- RuH(PF$_2$)$_2$(PF$_3$)* → RuH(PF$_2$)$_2$* + PF$_3$* on Ru(0001): optB88-vdW//rev-vdW-DF2 (remark: this method puts whole depositions too far uphill) Δ$_r$E for separately adsorbed species 0.08 eV